Within RPBE, Ru self-diffusion along the coincidence interface of Ru(0001) with bcc Ta(110) (commensurate 6:5 supercell, rotated 19.5°, with Ta strained 0.2%/-1.8%) (remark: the same calculation in r2SCAN missed its lab check; an idealized interface; metastable, as the host can rebuild around the defect) is found to have an energy of formation of a Ru vacancy of 1.86 eV.